Formula & Case & Method & Remark & q for E$_{VBM}$ ≤ E$_F$ ≤ E$_{CBM}$ in a-InGaZnO$_4$ [e] \\
\hline
an O vacancy with added H near the interface of amorphous Al2O3 on amorphous InGaZnO4 & 1.2 Å into the amorphous Al2O3 from interface 1 & HISS & one site in one model; shallow levels aren't counted; the passivant doesn't stay bonded at the defect; includes a wider rearrangement of the stack & 3 \\
an O vacancy with added 2 H near the interface of amorphous SiO2 on amorphous InGaZnO4 & 0.8 Å into the amorphous InGaZnO4 from interface 1 & HSE & one site in one model; shallow levels aren't counted; the passivant doesn't stay bonded at the defect; includes a wider rearrangement of the stack; its depth differs with its charge & 4 \\
an O vacancy near the interface of amorphous HfO2 on amorphous InGaZnO4 & 0.8 Å into the amorphous HfO2 from interface 1, at a site bonded to 1 Ga + 2 Hf + 1 Zn & TASK & one site in one model; shallow levels aren't counted; a nearby site is lower; a lower state of another sort isn't counted; includes a wider rearrangement of the stack; a lower structure may be missing & 2 \\